Calculated properties

r2SCAN+rVV10 run on Pb2PtSn3O12 (Cmmm) finished: magnetic moment per atom = 0.00 μB per atom
HSEsol run on Mg27Cd8SnTe36 (P-4m2) finished: magnetic moment per atom = 0.00 μB per atom
r2SCAN run on nickel diphosphide (NiP2) (Pbca) finished: magnetic moment per atom = 0.00 μB per atom
r2SCAN run on La4PdCu2Si3HCl (R3m) finished: magnetic moment per atom = 0.00 μB per atom
HSE06 run on InAl4N5 (Pna2_1) finished: magnetic moment per atom = 0.00 μB per atom
r2SCAN run on Ni16Pt15AuGe7Si24B (P1) finished: magnetic moment per atom = 0.00 μB per atom
r2SCAN run on LaFe3 (Cmcm) finished: magnetic moment per atom = 0.00 μB per atom
r2SCAN+U+rVV10 run on TiWO2(PO4)2 (P4/n) finished: magnetic moment per atom = 0.00 μB per atom
r2SCAN run on NbRh4Zn5 (Cmmm) finished: magnetic moment per atom = 0.00 μB per atom
r2SCAN run on Hf2TiN (P6_3/mmc) (remark: the magnetic order is undecided) finished: magnetic moment per atom = 0.00 μB per atom
r2SCANh run on Mg11InSe4S8 (P1) finished: magnetic moment per atom = 0.00 μB per atom
r2SCAN run on Sr7LaFeNb15O48 (P1) (remark: the magnetic order is undecided) finished: magnetic moment per atom = 0.06 μB per atom